ωB97M-V//ωB97X-D3(BJ) run on gaseous As(SH)2⁻, anion of: bis(sulfanyl)arsenic finished: lowest-energy spin multiplicity = 1
RPBE//r2SCAN+rVV10 run on H-terminated Si0.75Ge0.25(001)-(2×1) apart from the reaction site, pseudomorphically strained to Si (−1.0%), reaction SiHCl3(g) → SiHCl2* + Cl* (dissociative adsorption) at the two atoms of one dimer (bare Si and bare Si), A = 2.36 nm² per surface cell (remark: not checked against measurements; one random arrangement of the alloy) finished: adsorption energy prior to reaction, negative for binding = 0.17 eV, ΔE_rxn from the separated reactants to the product = -1.48 eV
r2SCAN+rVV10 run on shorted capacitor of wurtzite Al0.67Sc0.33N (0001) on Pt(111) and under Ti-ended TiN(111), 8 cation planes thick, ordered alloy with zigzag chains of the rarer cation, fcc Pt and rock-salt TiN strained to fit the film, abrupt single-domain model, at the top electrode (remark: this method missed its lab check; the top electrode is strained by up to 5.6%; includes any change in the interface's bonding) finished: ΔΦB for electrons (P away from electrode − P toward electrode) = -1.04 eV, change in electron Schottky barrier height on polarization reversal, scaled to a thick film (P away from minus toward the electrode) = -0.99 eV, effective charge-screening length l_eff = -0.041 Å
DFT-r2SCAN run on 4H-silicon carbide, H–Be complex (H_i–Be_Si), 4H polytype, charge -1, nearly C3v symmetry, atom: the defect's H, with 1 C and 1 Be as neighbours finished: largest eigenvalue of the on-site force-constant matrix (all other atoms held fixed) = 38.7 eV/Å², self-force constant along the middle principal axis with the rest of the lattice frozen = 0.86 eV/Å², on-site force constant along the softest direction (all other atoms fixed) = 0.78 eV/Å², decrease in harmonic zero-point energy on replacing hydrogen with deuterium = 71 meV
r2SCAN+rVV10//rev-vdW-DF2 run on SiH2Cl2 adsorbed on the mixed cobalt/silicon-terminated (100) face of CoSi already covered with 8.5 chlorine atoms per square nanometer, in-plane cell area 1.17 nm² (remark: the same calculation in rev-vdW-DF2 missed its lab check on clean surfaces; the surface itself rearranges; it may split as it lands; the slab's lower magnetic state isn't used) finished: energy of adsorption (negative = exothermic) = -0.33 eV
r2SCAN+rVV10 run on one Au atom on free-standing monolayer h-BN with a 21.8° tilt boundary of pentagons and heptagons, with N-N bonds, where it lands from below finished: QB(Au) = -0.18 e, site-projected moment of Au (Hirshfeld scheme) = 0.72 Bohr magnetons, total magnetisation = 1 Bohr magnetons, shortest Au-N distance = 2.39 Å, shortest Au-B distance = 2.45 Å
DFT-r2SCAN run on amorphous In-Ga-O with In:Ga = 3:1, O atom (bonded to 2 In and 1 Ga; 3.00 Å from the defect) at an O vacancy holding one H (charge -1; as H on metal; the missing O was bonded to 1 In and 2 Ga; nearest metals Ga at 1.8 Å, In at 2.0 Å, Ga at 2.7 Å, Ga at 3.0 Å and Ga at 3.5 Å) (remark: not checked against measurements; a learned potential made the glass; it may ionize in a larger cell; metals trap two of the electrons, and in HSE06 such forms are almost never as stable as charge +1; without the cell's charged background, about 0.2 eV higher per unit of positive charge; with the core hole its sign may differ) finished: initial-state O 1s core-level shift (CLS) from the mean O binding energy in the defect-free film = -0.12 eV, initial-state chemical shift of the O 1s XPS binding energy from the same atom's defect-free value = 0.12 eV
RPBE//rev-vdW-DF2 run on elementary step SiCl4* → SiCl3* + Cl* on Si-terminated MoSi2(10-11) (hexagonal phase) (remark: the reactant is unbound in this method, so this means little) finished: energy barrier for the surface reaction from the adsorbed initial state = 1.10 eV